Computed values

r²SCAN predicts that BGa4P4Sb (space group R3m) (pressure: 6 GPa) has a lattice constant a of 3.740 Å, a lattice constant c of 46.65 Å, a density of 4.718 g/cm³, a mean distance to the nearest neighbour of 2.274 Å, a shortest distance from Ga to its first shell of neighbours of 2.273 Å and a longest distance from Ga to its first shell of neighbours of 2.468 Å.